Computed values

The reaction Ga(Me2amd)3* → Ga vacancy + Ga(Me2amd)3(g) (Me2amd = N,N'-dimethylacetamidinate) at a top Ga atom (originally bonded to 5 F) on GaF$_{3}$ (amorphous) (1.39 nm² supercell) was studied in r2SCAN+rVV10 (remark: not checked against measurements; a state may be metastable; crowded by its periodic images; one site of one small amorphous model), where its desorption energy of the etch product equals 4.01 eV.
an additional F atom in a-W$_{4}$N (single cell, highest saddle point on the lowest-barrier percolation path, W neighbors at 2.05, 2.07 and 2.50 Å, no ZPE correction) was studied in r²SCAN (remark: not checked against measurements; an unconverged hop may be higher; for H in metallic glasses such barriers are mostly above the measured ones; a learned potential made the glass), where its activation energy of permeation (per atom, from F2 gas) equals 0.30 eV.
Within r2SCAN+rVV10//rev-vdW-DF2, the reaction Co(tmeda)Cl2* → CoCl2* + tmeda* on Si-terminated CoSi2(111) precovered with 16.1 Si per nm² (1.49 nm² cell, tmeda: tetramethylethylenediamine) (remark: the same calculation in rev-vdW-DF2 missed its lab check on clean surfaces' barriers; only an estimate, as no saddle converged; a reactant or product has no intact minimum) is found to have an energy of the transition state relative to the gas-phase reactant of -1.43 eV.
Within RPBE//r2SCAN+rVV10, the reaction Zr-O-H* + SiH3(NiPr2) → Zr-O-SiH3* + HNiPr2 (next cycle's ligand exchange; following O-H* + ZrCl4 → O-ZrCl3* + HCl and then O-ZrCl3* + H2O → O-ZrCl2(OH)* + HCl and then O-ZrCl2(OH)* + H2O → O-ZrCl(OH)2* + HCl and then O-ZrCl(OH)2* + H2O → O-Zr(OH)3* + HCl; the grafted Zr is bonded to one O and one OH of the surface) on α-cristobalite SiO$_{2}$(101) with a single-silanol density of 4.9 nm⁻² (cell area 1.63 nm²) (remark: r2SCAN+rVV10 missed its lab check on barriers; a higher saddle may lie on the way) is found to have an activation barrier (largest rise from a minimum to a saddle) of 0.10 eV and a transition-state energy (relative to the separated reactants) of 0.66 eV.
Within PBE0-D3(BJ) on r2SCAN+rVV10 geometries, one Kr atom in hydrogenated amorphous Si network (H$_{12}$Si$_{108}$) in which 10% of the atoms are H (remark: not checked against measurements; a learned potential made the glass; in some cells a lower path may be missing) is found to have a barrier to permeation (highest point of the easiest path through the glass, relative to the free gas, median over 5 cells) of 4.50 eV and a barrier to diffusion (highest point of the easiest path through the glass, relative to the lowest site, median over 5 cells) of 4.78 eV.
A Ga atom (bonded to 4 O; 3.30 Å from the defect) at an O vacancy holding two H (charge 0; as two H on metals; the missing O was bonded to 2 In, 1 Ga and 1 Zn; nearest metals Zn at 1.7 Å, Ga at 2.0 Å, In at 2.8 Å, In at 2.8 Å and In at 3.2 Å) in non-crystalline In–Ga–Zn oxide with [In]:[Ga]:[Zn] = 3:2:1 was studied in r²SCAN (remark: such values missed their lab check; a learned potential made the glass; includes a lasting rearrangement of the glass; the sign means little, as η is near 1), where its quadrupole coupling C_Q of ⁷¹Ga equals 16.8 MHz and its field-gradient asymmetry η equals 0.98.
an M-phase (P21/c) ZrO$_{2}$ (111) film with 3 layers of metal ions and vacuum on both sides (surface oxygen replaced by fluorine (2 F per O), 4 O exchanged per side per 49 Å²) was studied in one-shot HSE06 on r2SCAN+rVV10 orbitals and geometries (remark: not checked against measurements), where its change in ionisation energy from the bare film (from the bulk band edge, mean of both faces) equals 2.63 eV.
HCOOH(ads) on Ru(0001) with an initial acetylacetonate coverage of 2.5 per nm² (1.59 nm² cell, acac: acetylacetonate) was studied in rev-vdW-DF2 (remark: this method missed its lab check on clean surfaces; the clean surface's cell may differ in width), where its change in adsorption energy from the clean surface (positive if weaker) equals 0.15 eV.
The ligand transfer Cl* + Htfac → tfac* + HCl (tfac = trifluoroacetylacetonate), which hands tfac to a top Hf atom (originally bonded to 4 O and 3 Cl) on Cl-terminated ($\bar{1}$11) surface of monoclinic HfO$_{2}$ with 9.2 Cl atoms per nm² (1.31 nm² supercell) was studied in transition-state theory on RPBE//r2SCAN+rVV10 (remark: r2SCAN+rVV10 missed its lab check on barriers; a higher saddle may lie on the way; a lower path may exist; includes the strain of a crowded layer), where its log10 of the rate of crossing the barrier in s⁻¹ (from the gas at 1 Torr, per free site, 150 °C) equals -24.0, its log10 of the rate of crossing the barrier in s⁻¹ (from the gas at 1 Torr, per free site, 250 °C) equals -19.4 and its log10 of the rate of crossing the barrier in s⁻¹ (from the gas at 1 Torr, per free site, 350 °C) equals -16.3.
Within PBEsol ΔSCF on r2SCAN geometries, a substitutional palladium impurity in Ge (at the measured lattice, charge 0, atom: Ge with 1 Pd at 2.38 Å and 3 Ge at 2.40 to 2.46 Å, 2.4 Å from the defect) (remark: such values missed their lab check; the ground state's spin is unsure; one k-point can split like atoms by about 0.3 eV; less sure, as charge may have moved towards the hole) is found to have a core-level Ge 2p binding-energy shift (relative to the perfect crystal) of -0.63 eV.
One impact of a neutral 25 eV Ar atom on silicon (111) terminated atop every surface silicon atom by hydrogen, with 5.2 hydrogen per nm² exchanged for bromine (impinging along the normal, aimed 0.1 Å from the highest Si, with the line 0.11 Å from an H atom 1.5 Å over the top and 0.10 Å from an Si atom in the top level, surface at 0 K) was studied in r2SCAN molecular dynamics (remark: not checked against measurements; one trajectory, not a mean), where its kinetic energy of the reflected Ar equals 2.19 eV, its share of its energy that the reflected Ar keeps equals 8.7 %, its exit angle of the reflected Ar (from the normal) equals 18 degrees and its scattering angle of the reflected Ar (from its incident direction) equals 162 degrees.
the reaction Sc(acac)3* → Sc(acac)2* + acac* on Al/Sc-terminated Al3Sc(111) precovered with 2.5 CH3CH(CH2)CH3 per nm² (2.03 nm² cell, acac: acetylacetonate) was studied in r2SCAN+rVV10//rev-vdW-DF2 (remark: the same calculation in rev-vdW-DF2 missed its lab check on clean surfaces' barriers; the layer rearranges into a higher form than its reference, and a lower one may exist; no saddle, and the path may rise further), where its energy of the proposed path's top above the adsorbed reactant equals 2.15 eV and its energy of the proposed path's top relative to the gas-phase reactant equals -0.41 eV.
The reaction AsH2C(CH3)3(g) + Cl* → AsHC(CH3)3* + HCl(g) (exchange with a surface group; the molecule's H atom bonds to the surface group's Cl atom, and the rest of the molecule stays on the surface) at a surface Ga atom on otherwise clean GaAs(001) c(4×4)α (one neighbouring As carries H, the dimer sits mid-block, 1.28 nm² cell) was studied in HSE06-D3(BJ)//r2SCAN+rVV10 (remark: not checked against measurements; the barrier may be largely the molecule's release from another site), where its activation barrier (from the adsorbed state) equals 1.78 eV and its transition-state energy (relative to the separated reactants) equals 0.45 eV.
an ALD cycle of NiCp2 then (CH₃)₂NNH₂ depositing Ni thermally on Ni(111) (doses: 10 Pa for 2 s then 100 Pa for 10 s, with 5 s purges) was studied in a mean-field microkinetic model on optB88-vdW//rev-vdW-DF2 (worse than guessing on published processes) (remark: this model missed its lab check; the model has no sink for the precursor's carbon, so any that stays limits growth; no growth of Ni, with solid C favoured; that may be false, as this functional puts deposition too far uphill), where its net Ni growth per cycle (100 °C) equals 0.00 atoms/nm², its net Ni growth per cycle (200 °C) equals 0.00 atoms/nm², its net Ni growth per cycle (300 °C) equals 0.00 atoms/nm² and its net Ni growth per cycle (400 °C) equals 0.010 atoms/nm².
A substitutional aluminum impurity at the silicon site paired with a substitutional oxygen impurity at the carbon site in 4H-SiC (4H polytype, C(h) and Si(k) sites, q = 0, S = 1/2, ~C1) was studied in DD-PBE0 on HSE06 geometries, where its net spin on all the Al atoms equals 0.02 electrons, its net spin on all the C atoms equals 0.20 electrons, its net spin on all the O atoms equals 0.10 electrons and its net spin on all the Si atoms equals 0.67 electrons.
gaseous cyclo[CH2CH2CHCHCHCHCHCH] (p = 10 Pa, p(N$_{2}$) = 100 Pa) was studied in unimolecular rate theory on ωB97M(2)//PBE0-D3(BJ) (remark: the same calculation in ωB97M-V missed its lab check on main-group rates; faster routes may be missing), where its log10 of an upper bound on the total one-step unimolecular decomposition rate in s⁻¹ (100 °C) equals -17.7, its log10 of an upper bound on the total one-step unimolecular decomposition rate in s⁻¹ (200 °C) equals -10.4, its log10 of an upper bound on the total one-step unimolecular decomposition rate in s⁻¹ (300 °C) equals -5.7, its log10 of an upper bound on the total one-step unimolecular decomposition rate in s⁻¹ (400 °C) equals -2.3 and its temperature at which an upper bound on the total one-step unimolecular decomposition rate reaches 0.01 s⁻¹ equals 410 °C.
an As dangling bond backed by one each of Al, Ga and In, with an O atom added, near the interface of Al$_{2}$O$_{3}$ on As-terminated In$_{0.5}$Ga$_{0.5}$As(001) (0.8 Å from interface 2 on the In$_{0.5}$Ga$_{0.5}$As side, bottom As-terminated In$_{0.5}$Ga$_{0.5}$As(001) surface in contact with Al$_{2}$O$_{3}$) was studied in HSE06 (remark: one site in one model; a metastable level; a lower structure may be missing; the passivant also bonds to other atoms; this method missed its lab check), where its transition level above valence band of In0.5Ga0.5As (0/-1) equals 0.30 eV.
Within RPBE//rev-vdW-DF2, CH$_{3}$(ads) on RuAl(100) (Al-term., 1.9 PF$_{3}$/nm² preadsorbed) (supercell area of 1.07 nm²) (remark: the same calculation in rev-vdW-DF2 missed its lab check on clean surfaces) is found to have an adsorption energy (negative if bound) of -1.82 eV and a change in adsorption energy from the clean surface (positive if weaker) of 0.21 eV.
Within LAK on r2SCAN geometries, an O atom (bonded to 1 In and 3 Ga; 3.24 Å from the defect) at an O vacancy (charge 0; the missing O was bonded to 1 In and 2 Ga; nearest metals Ga at 1.2 Å, In at 2.2 Å, Ga at 2.6 Å, Ga at 2.8 Å and Ga at 3.5 Å) in a-In-Ga-O (cation ratio In:Ga = 1:2) (remark: such values missed their lab check; a learned potential made the glass) is found to have a quadrupole coupling C_Q of ¹⁷O of 1.89 MHz.
Within ωB97M-V//ωB97X-D3(BJ), the product complex of the gas-phase ligand exchange WBr5 + Al(C2H5)3 → W(C2H5)Br4 + Al(C2H5)2Br (doublet) (remark: not checked against measurements; strong spin-orbit coupling is left out) is found to have an enthalpy at 298 K relative to the separated reactants of -172.1 kJ/mol.
The recoil ejection of AlF2 from the surface of rearranged form of amorphous Al2O3 with F, then modified (O replaced by 2 F: 0.9 per nm²) (recoil: 15.64 eV to whole AlF$_{2}$, direction: outward normal, Al-O bonds to surface: 2, depth of group's Al below highest atom: 1.32 Å, cell: 1.11 nm², temperature: 0 K, one trajectory) was studied in r2SCAN molecular dynamics (remark: a learned potential made the glass), where its gain in potential energy (at 7.93 fs) equals 1.06 eV, its gain in potential energy (at 16 fs) equals 2.51 eV, its gain in potential energy (at 24.36 fs) equals 3.71 eV, its gain in potential energy (at 33.17 fs) equals 4.76 eV, its gain in potential energy (at 42.67 fs) equals 6.08 eV and its gain in potential energy (at 55.31 fs) equals 7.92 eV.
Within transition-state theory with Eckart tunneling on PW6B95-D3(BJ)//ωB97X-D3(BJ), the gas-phase protolysis WH2Cp2 + HBr → WHCp2Br + H2 (remark: the same calculation in ωB97M-V missed its lab check on rates) is found to have a log10 of the rate constant in cm³ molecule⁻¹ s⁻¹ (100 °C, high-pressure limit) of -24.9, a log10 of the rate constant in cm³ molecule⁻¹ s⁻¹ (200 °C, high-pressure limit) of -22.3, a log10 of the rate constant in cm³ molecule⁻¹ s⁻¹ (300 °C, high-pressure limit) of -20.6 and a log10 of the rate constant in cm³ molecule⁻¹ s⁻¹ (400 °C, high-pressure limit) of -19.4.
Mn at the Cu/rock-salt TaN coincidence interface (Cu(111) ∥ TaN(111), Ta-terminated) (0.72 nm² of interface per solute atom, surface cell ratio 13:9, relative rotation 13.9°, residual TaN strain -2.3% / -2.3%) was studied in r²SCAN (remark: not checked against measurements; an idealized interface, with no sites tried inside the TaN; the partner has distorted; the conductor would break within itself first), where its free-surface segregation energy from a substitutional site in bulk Cu (negative if bound) (solute on the Cu fracture surface) equals -0.12 eV.
Within r2SCAN on HSE06 geometries, a substitutional fluorine impurity at the nitrogen site paired with a substitutional manganese impurity at the gallium site in GaN (charge +1, spin 5/2, about Cs symmetry, nucleus: N with 3 Ga at 1.90 to 1.92 Å and 1 Mn at 2.03 Å, 2.03 Å from the atom with the most spin) is found to have a quadrupole coupling eQVzz/h of ¹⁴N of -1.32 MHz and a net spin on the atom (in its Voronoi cell) of 0.076 electrons.